compound; space group; system; theory; remark; result; observed
β-Ge3N4; P63/m; (0001) surface, 4.7 Å film; PBE+D3; -; calculated lowest direct bandgap 0.348 eV; -
C3 Si1; P-4m2; -; DFT-PBEsol; doubtful: the cell and its end members may not have kept one structure; ΔH_mix from the Fd-3m end members C and Si 424.0 meV atom⁻¹; -
Al2 As1 Ga1 P2; P3m1; (11-20) face, 3.9 Å thin film; DFT-PBE; -; surface energy γ 0.60 J m-2; -
Mo1 Si4 W1; -; (100)-cut slab, ~8 Å slab cut parallel to the {001} planes of the tetragonal parent structure; DFT (LDA); -; E_vac − EF 4.54 eV; -
Ti2CN; R-3m; (11-20) surface, 7.5 Å film; DFT-r2SCAN; -; surface energy γ 3.39 J m-2; -
ferroelectric lithium niobate; R3c; (11-20) face, 5.2 Å thin film; HSE06@PBE; -; electron affinity 2.07 eV; LiNbO3 (R3c): electron affinity = 1.5 eV
MgSnAs2; R3m; Ge substituting for As (next to 3 Mg and 1 Sn), 1 in 14; PBE+D3(BJ); -; density of states N(E) averaged over approximately EF ± 0.4 eV 0.222 states/eV per atom; -
C1 Nb1 P1 Ta1; P-6m2; (11-20) face, 8.1 Å thin film; DFT-PBE; doubtful: the cells may differ in a second way, such as a distortion that only some of them made, so their differences needn't come from the stated change; surface energy γ 0.16 J m-2; -
yttrium nickel borocarbide; I4/mmm; (100) face, 3.5 Å thin film; DFT-r2SCAN; -; density of states N(E) averaged over approximately EF ± 0.2 eV 0.471 states/eV per atom; -
Ni1 O4 Pt1; C2/m; two-dimensional (2D) nanosheet, 2-layer; DFT (LDA); -; ionization potential (IP) 7.60 eV; -
thortveitite-type manganese pyrovanadate; -; (110) face, 15.3 Å thin film; DFT-r2SCAN; -; maximum spin magnetic moment on a single atom 4.443 Bohr magnetons; -
K1 Li2 P1 S4; I-42m; (100) face, 9.8 Å thin film; PET-OMat-S (machine-learned potential); -; surface energy γ 0.25 J m-2; -